Within DFT (PBEsol), Nb4WC5 [#166] is found to have a formation energy of -0.48 eV per atom.